| Crystal | Case | Theory | Remark | Result |
|---|---|---|---|---|
| the gas-phase dissociative electron attachment e⁻ + SeH(SH) → SeH⁻ + SH | - | B2GP-PLYP-D3(BJ)//ωB97X-D3(BJ) | not checked against measurements | 0 K thermochemical limit for the reaction 0.20 eV |
| Cl-precovered Mo(110) (8.9 Cl per nm²) with adsorbed HI | 1.12 nm² cell | r2SCAN+rVV10//rev-vdW-DF2 | the same calculation in rev-vdW-DF2 missed its lab check on clean surfaces | E_ads (negative if bound) -0.24 eV |
| GaN(10-10) surface without adsorbates | reaction H2O(g) → OH* + H* (dissociative adsorption; OH goes to the Ga atom and H to the N atom) at two top atoms that surface each other across a trough (bare Ga and bare N), 1.32 nm² cell | RPBE//r2SCAN+rVV10 | not checked against measurements | reaction energy ΔE, separated reactants → product -1.55 eV |
| gas-phase dissociative ionization e⁻ + SiCl2(OEt) → SiCl(OEt)⁺ + Cl + 2 e⁻ | - | PBE0-D3(BJ)//ωB97X-D3(BJ) | not checked against measurements | 0 K thermochemical limit for the reaction 11.68 eV |